Calculated properties

orthorhombic RbOH·H2O [Cmc21]
functional: r2SCAN with HSE06 band edges
remark: only lower bounds
Fermi-level limit for hole doping measured upward from the top of the valence band: 1.90 eV
n-type doping limit below the CBM: 2.06 eV

rhombohedral CuSbS3 [R-3], (0001) surface plane, outermost layer 3 S, subsurface Cu, from the bulk band edges
functional: HSE06
EA: 5.48 eV

Ba5SrO6 [C2/m], Tm on Sr's site
functional: r2SCAN with HSE06 band edges
remark: 4f levels left out
(+/0) donor level above the valence band: 3.48 eV
(+/0) donor level below the conduction band: 0.00 eV

BaMn(PO4)F2 [P21/c], (001) surface, ending in O over O (out of BaPO), F, BaP (out of BaPO) and O, from the bulk band edges
functional: r2SCAN+U
valence band maximum below the vacuum level: 7.25 eV

rhombohedral PtSeS [R-3m]
functional: r2SCAN+rVV10
ΔE_hull: 26 meV/atom
cohesive energy of the solid: 4.38 eV per atom
mass density: 8.10 g/cc
ΔHf (incl. SOC): -0.415 eV per atom

monoclinic barium copper hafnium selenide (Ba2Cu2HfSe5) [C2/m], (010) surface plane, outermost layer Ba2Cu2HfSe5, subsurface Ba2Cu2HfSe5
functional: r2SCAN+rVV10
change in distance of the outermost Ba atoms from the slab midplane on relaxation: -0.01 Å
change in distance of the outermost Cu atoms from the slab midplane on relaxation: -0.49 Å
change in distance of the outermost Hf atoms from the slab midplane on relaxation: -0.73 Å

Ba6NiCu [P-31c], Ba migration by the vacancy mechanism, path: the easiest
functional: r2SCAN on a learned potential's paths
migration energy: 0.39 eV

monoclinic barium magnesium fluoride (Ba2Mg3F10) [C2/m], O(F), site 4i at 0.37 0 0.26, in the growth that favours it most
functional: r2SCAN with HSE06 band edges
defect formation enthalpy with the Fermi energy at midgap: 1.32 eV

β-zirconium monosilicide [Cmcm], dilute Mn impurity
functional: r²SCAN
remark: it replaces Zr
solution energy at the solubility limit: 0.92 eV
volume change: -4.0 Å³ per solute atom
solute magnetic moment: 3.8 Bohr magnetons

monoclinic Li2AlO(BO3) [P21/c], (100) surface plane, outermost layer O, subsurface Li
functional: r²SCAN
E_surf: 0.89 J/m2

zinc-blende GaAs [F-43m], B on Ga's site next to a vacancy of Ga
functional: HSE06
remark: B_Ga–v_Ga can rearrange into a lower defect; shallow levels aren't counted
max. stable charge state: 0 e
lowest stable charge state: -3 e

TbErAg2Se4 [Cmm2], Zr on Er's site, in the growth that favours it most
functional: r2SCAN with HSE06 band edges
remark: further charges may be stable
defect formation enthalpy with the Fermi energy at midgap: 0.92 eV